* ZrAuGe2 (P4/mmm), Li_{Au}, 1 in 8: r2SCAN unit-cell parameter a 4.324 Å, c-axis length 3.805 Å, ⟨dNN⟩ (dopant site, 12-fold coordination) 2.915 Å, relative change in volume per atom -0.437 %
* lutetium oxyselenide (P63/mmc): r2SCAN unit-cell parameter a 3.739 Å, c-axis length 13.39 Å
* Mg4GaSn3 (P4/mmm): r2SCAN unit-cell parameter a 3.245 Å, c-axis length 16.95 Å
* Al7P4As3 (R3): r2SCAN unit-cell parameter a 10.41 Å, c-axis length 9.633 Å
* BaPd4BiP2 (P4/mmm), Pb_{Bi}, 1 in 4: r2SCAN unit-cell parameter a 4.162 Å, c-axis length 9.868 Å, ⟨dNN⟩ (dopant site, 8-fold coordination) 2.862 Å, relative change in volume per atom -0.280 %
* SrAu2SnS4 (I222): r2SCAN unit-cell parameter a 6.520 Å, unit cell dimension b 7.677 Å, density 5.853 g/cc
* Ba3Hf2ZrO9 (P-3m1), Nb_{Hf}, 1 in 6: r2SCAN unit-cell parameter a 5.908 Å, c-axis length 7.242 Å, ⟨dNN⟩ (dopant site, 6-fold coordination) 2.048 Å, relative change in volume per atom -0.531 %
* K2AuMnBr6 (P-1), Cs_{K}, 1 in 6: PBEsol unit-cell parameter a 7.080 Å, unit cell dimension b 7.080 Å, c-axis length 7.952 Å, ⟨dNN⟩ (dopant site, 9-fold coordination) 3.671 Å, relative change in volume per atom 1.594 %
* Sn5S6 (C2/m): r2SCAN unit-cell parameter a 7.564 Å, unit cell dimension b 11.26 Å, c-axis length 7.099 Å, density 4.432 g/cc, average nearest-neighbor distance ⟨dNN⟩ 2.613 Å, β (conventional cell) 103.0 deg
* Rh3Pt5 (I4/mmm): r2SCAN unit-cell parameter a 5.503 Å, c-axis length 7.766 Å
* Cu3PSe4 (Pmn21), Sn substituting for P, 1 in 4: r2SCAN unit-cell parameter a 7.721 Å, unit cell dimension b 6.728 Å, c-axis length 6.439 Å, ⟨dNN⟩ (dopant site, 4-fold coordination) 2.545 Å, relative change in volume per atom 2.475 %
* fluorite-type cobalt disilicide (Fm-3m), As_{Co}, 1 in 8: r2SCAN unit-cell parameter a 5.389 Å, ⟨dNN⟩ (dopant site, 8-fold coordination) 2.554 Å, relative change in volume per atom 4.226 %
* Al8C3N4 (R-3m), Mg substituting for Al (next to 3 C), 1 in 24: r2SCAN unit-cell parameter a 3.222 Å, c-axis length 55.54 Å, ⟨dNN⟩ (dopant site, 3-fold coordination) 1.996 Å, relative change in volume per atom 0.895 %
* La2NiCuGe4 (C2), Pb_{Ge} (site 2 of 4), 1 in 16: r2SCAN unit-cell parameter a 4.367 Å, unit cell dimension b 17.10 Å, c-axis length 4.302 Å, ⟨dNN⟩ (dopant site, 3-fold coordination) 2.669 Å, relative change in volume per atom 1.996 %
* scheelite-type SrMoO4 (I41/a), Ti substituting for Sr, 1 in 8: HSE06 unit-cell parameter a 5.400 Å, c-axis length 11.88 Å, ⟨dNN⟩ (dopant site, 8-fold coordination) 2.504 Å, relative change in volume per atom -2.230 %
* filled skutterudite Co4SnSb12, Zn_{Co}, 1 in 8: r2SCAN unit-cell parameter a 9.217 Å, ⟨dNN⟩ (dopant site, 6-fold coordination) 2.761 Å, relative change in volume per atom 2.584 %